formula & symmetry & case & functional & remark & result \\
\hline
wurtzite BeO & - & $\mathrm{V_{O}}$-$\mathrm{B_{Be}}$ associate, charge +1, atom: B with 3 O at 1.53 Å, part of the defect & PBEsol ΔSCF on r2SCAN geometries & such values missed their lab check, which had only other elements & core-level B 1s binding-energy shift (relative to B on Be's site at charge +1) -1.70 eV \\
Cu(111) (clean surface) & - & B atom (in B2H5; bonded to 4 H and B) of the adsorbed product of the step B2H6 → H* + B2H5* (B2H6 dissociates at its B-H bond), adsorbed at an areal density of 1.14/nm² & PBEsol ΔSCF on r2SCAN+rVV10 geometries & not checked against measurements; the product may have lower forms & core-level B 1s binding-energy shift (relative to B bonded to 4 H and B in gaseous B2H6, after adding the adsorbate-free surface's work function) -3.12 eV \\
MgO & No. 225 & $\mathrm{V_{O}}$-$\mathrm{B_{Mg}}$ associate, charge +1, atom: B with 2 O at 1.43 Å and 3 Mg at 2.37 to 2.45 Å, part of the defect & r2SCAN ΔSCF & such values missed their lab check, which had only other elements & core-level B 1s binding-energy shift (relative to B on Mg's site at charge +1) -2.15 eV; initial-state part of the B 1s shift (relative to B on Mg's site at charge +1) -0.94 eV; final-state (screening) part of the B 1s shift (relative to B on Mg's site at charge +1) -1.21 eV \\